Simulation summary

## baddeleyite-type hafnium oxide, vanadium-for-hafnium substitution, charge -2, spin 3/2, about C1 symmetry, nucleus: Hf with 7 O at 2.01 to 2.27 Å, 3.11 Å from the atom with the most spin
PBEsol on HSE06 geometries results
Voronoi spin population of the atom: 0.016 electrons